Q: What does r2SCAN give for ZnNaAs (space group P4/nmm, #129)?
A: The shear modulus μ is 25 GPa and the Young's modulus E is 64 GPa.

Q: What does r2SCAN give for MnGaB (space group I4/mmm)?
A: The calculated density is 6.44 g/cm^3, the E$_{hull}$ (compound itself excluded from the hull) is 265 meV/atom, the cohesive energy is 4.13 eV atom⁻¹ and the total DOS at the Fermi energy is 0.44 per eV per atom.

Q: What does r2SCAN give for Sn$_{5}$Co$_{2}$La$_{4}$ (space group C2/m, #12)?
A: The volume is 26.8 Å³/atom.

Q: What does r2SCAN give for NiTcSi$_{2}$ (space group P4/mmm, #123)?
A: The volume is 12.0 Å³/atom.

Q: What does r²SCAN+rVV10 give for Cu3AlAs2 (space group Pmm2)?
A: The magnetic moment is 0.00 Bohr magnetons per atom.

Task: estimate the PBEsol result for ZnCo (space group Pnma, #62).
Answer: magnetic moment 0.62 Bohr magnetons per atom

Task: estimate the r²SCAN+rVV10 result for AlHTe (space group Pnma).
Answer: volume 21.2 Å³/atom

Task: estimate the r2SCAN result for BaGa2MoS6 (space group P-1).
Answer: calculated lowest direct bandgap 0.58 eV